Calculated properties

Formula & Space group & System & Method & Remark & Result \\
\hline
Pb8SSe6Te & Cmmm & - & r²SCAN & - & length of lattice vector a 8.760 Å; b-axis length 24.80 Å; c 4.380 Å \\
Ga7Al3(100) slab & C2/m & film thickness 22.2 Å & HSE12s & - & calculated energy gap 0.0 eV \\
Mg3La3Ir2Au & P-62m & (10-10) surface, 6.5 Å film & HSE06 & - & calculated energy gap 0.0 eV \\
Mg4PtPdGe2 & - & (11-20) film, ~9 Å thick & GGA-PBEsol & - & length of lattice vector a 7.584 Å; b-axis length 8.470 Å; average nearest-neighbor distance ⟨dNN⟩ 2.621 Å; vertical distance between the top and bottom atoms 6.989 Å \\
2H-silver aluminate(10-10) slab & - & film thickness 12.5 Å & AM05 & doubtful: it includes the strain energy of another functional's geometry & surface energy σ 1.1 J/m² \\
SrCaLa2In4 & R-3m & substitutional Ga on the In site (GaIn) (14-fold site), on 1 of 16 sublattice sites & GGA-PBEsol & - & substitutional energy 0.1 eV \\
MoPt3Cu2 & P4/mmm & - & r²SCAN & - & cell volume per atom 14 Å³/atom \\
Ba3Ga2Si4(110) slab & C2/m & film thickness 7.9 Å & SOGGA & - & electron work function 3.1 eV \\